Simulation summary

Sr2RhPt3Sn4 [P-4m2] by DFT-r2SCAN => electrons per atom (filled shells, Sn 5p) 2.9, band centre from the Fermi level (filled shells, Sn 5p) -3.28 eV
bismuth vanadate [C2/c] by DFT-r2SCAN => electrons per atom (filled shells, O 2p) 4.8, band centre from the valence band top (filled shells, O 2p) -2.05 eV